DFT results

When a calcium atom occupying a hafnium lattice site complexed with a silicon atom occupying a hafnium lattice site in monoclinic HfO2 (charge -1, spin 1/2, about C1 symmetry, nucleus: Ca with 7 O at 2.19 to 2.78 Å, part of the defect, 2.78 Å from the atom with the most spin) is calculated with HSE06 hybrid DFT (remark: this charge is never the stable one; the isotropic part lacks core polarization), the ⁴³Ca Fermi contact coupling is -1.44 MHz and the anisotropic ⁴³Ca hyperfine constant b (A∥ = a + 2b) is -0.44 MHz.